1. a-In-Zn-O (cation ratio In:Zn = 2:1), In atom (bonded to 6 O; 3.06 Å from the defect) at interstitial H (charge +1; as a hydroxyl; nearest metals Zn at 2.5 Å, In at 2.6 Å, In at 2.7 Å, In at 3.1 Å and Zn at 3.1 Å): LAK on r²SCAN geometries (remark: such values missed their lab check, which had only other elements; a learned potential made the glass; includes a lasting rearrangement of the glass) C_Q (e²qQ/h) of ¹¹⁵In -245 MHz
2. amorphous In-Ga-Zn-O (In:Ga:Zn = 2:3:1), In atom (bonded to 4 O; 3.90 Å from the defect) at interstitial H (charge +1; as a hydroxyl; nearest metals Ga at 2.4 Å, Ga at 2.5 Å, Ga at 2.9 Å, Ga at 2.9 Å and In at 3.4 Å): LAK on r²SCAN geometries (remark: such values missed their lab check, which had only other elements; a learned potential made the glass) C_Q (e²qQ/h) of ¹¹⁵In -348 MHz
3. amorphous In-Ga-Zn oxide (In:Ga:Zn = 10:1:1), In atom (bonded to 6 O at 2.13 to 2.23 Å), defect-free, quenched sample 6: r²SCAN with semicore states (remark: such values missed their lab check, which had only other elements; a learned potential made the glass; the sign means little, as η is near 1) C_Q (e²qQ/h) of ¹¹⁵In 95 MHz
4. amorphous In₂O₃ (a-In₂O₃), In atom (bonded to 4 O at 2.00 to 2.12 Å), pristine structure from quench run 7: LAK on r²SCAN geometries (remark: such values missed their lab check, which had only other elements; a learned potential made the glass) C_Q (e²qQ/h) of ¹¹⁵In -199 MHz
5. amorphous In-Zn oxide (In:Zn = 5:1), In atom (bonded to 5 O; 2.89 Å from the defect) at interstitial H (charge -1; as H on metal; nearest metals In at 1.9 Å, In at 2.0 Å, Zn at 2.7 Å, In at 2.9 Å and In at 3.5 Å): LAK on r²SCAN geometries (remark: such values missed their lab check, which had only other elements; a learned potential made the glass; usually not the lowest form at this charge; includes a lasting rearrangement of the glass) C_Q (e²qQ/h) of ¹¹⁵In 271 MHz